DFT results

1. trigonal Y3PtZn2 (P-3m1): r2SCAN+SOC density of states N(E) averaged over approximately E_F ± 0.2 eV 0.567 states/eV per atom